Computed values

Within WC, LuWO4 (space group C2/c) is found to have a calculated VBM–CBM gap of 0.0 eV.